Computed values

V2Se in P4/nmm, +0.8% uniaxial strain along [001] | PBEsol+DMFT | largest lasting magnetic moment of any d shell in the paramagnetic regime 0.282 Bohr magnetons | largest instantaneous d-shell moment m_inst 1.906 Bohr magnetons | effective mass enhancement 1.313
NiTiO3 in R32, R32 order with 12% unlike pairs | PBEsol+DMFT | largest lasting magnetic moment of any d shell in the paramagnetic regime 1.867 Bohr magnetons | largest instantaneous d-shell moment m_inst 1.904 Bohr magnetons